Calculated properties

Ba3SrMo4O16 in No. 81 (temperature: 300) was studied in Boltzmann equation in r2SCAN+U, where its average lattice thermal conductivity at 300 K from the Boltzmann transport equation with r2SCAN+U equals 2.03 W m-1 K-1, its lowest directional κ_L at 300 K (r2SCAN+U, phonon BTE) equals 1.71 W m-1 K-1, its κ_L,max/κ_L,min at 300 K from the r²SCAN+U phonon BTE equals 1.29, its average frequency-normalised phonon broadening at 300 K from r2SCAN+U Boltzmann transport calculations equals 2.60 % and its κ_C/(κ_P + κ_C) at T = 300 K (r2SCAN+U phonon BTE) equals 18.00 %.
Gd3CuO6 in No. 2 (temperature: 300) was studied in Boltzmann equation in r2SCAN+U (remark: without scattering by spins), where its average lattice thermal conductivity at 300 K from the Boltzmann transport equation with r2SCAN+U equals 3.36 W m-1 K-1, its lowest directional κ_L at 300 K (r2SCAN+U, phonon BTE) equals 2.92 W m-1 K-1 and its κ_L,max/κ_L,min at 300 K from the r²SCAN+U phonon BTE equals 1.26.